Computed values

RuO4* on H-precovered Ru(0001), 11.8 H nm⁻² (1.02 nm² cell) was studied in rev-vdW-DF2 (remark: it may split as it lands), where its shortest ruthenium-ruthenium bond from adsorbate to surface equals 2.84 Å, its minimum bond length from adsorbed-species oxygen to surface ruthenium equals 2.14 Å and its r_max(Ru–O), adsorbate-internal bonds equals 1.95 Å.